{"formula": "Al5Ga3Ge4O20", "sg": "P1", "xc": "HSE06", "remark": "doubtful: it includes the strain energy of another functional's geometry", "energy of mixing from Ga2GeO5 and Al2GeO5 in the Pnnm structure [meV/atom]": 2.695}